An Al atom (bonded to 3 N, and to 3 O of the surface) of intact adsorbed Al(NMe2)3 on clean α-Al2O3(0001) surface (coverage = 0.73/nm2) was studied in r2SCAN+rVV10 (remark: partly dissociated, with a bond stretched by over 18%), where its d_Al-N equals 2.13 Å, its adsorbate–substrate bond distance d(Al–O) equals 1.97 Å and its height along the surface normal, measured from the adsorbate-free slab's topmost heavy atom equals 1.2 Å.